Calculated properties

| compound | symmetry | system | functional | remark | result |
|---|---|---|---|---|---|
| C5CrSi2W2 | P3m1, no. 156 | on the lattice of W2HfSi2C5 | DFT (r2SCAN) | - | mean distance to the nearest neighbour 1.987 Å; mean distance from the Cr site to its 4 nearest neighbours 1.996 Å |
| bct In | - | - | DFT (r2SCAN) | - | mean Fermi velocity 16.07 10⁵ m/s |
| AsLiO4Zn | I-4, no. 82 | on the lattice of LiZnPO4 | r²SCAN+rVV10 | - | calculated band gap 3.88 eV |
| ScSr2 | I4/mmm, no. 139 | - | hybrid DFT (HSE06) | doubtful | density of states within about 0.2 eV of the Fermi level 1.155 states/eV per atom |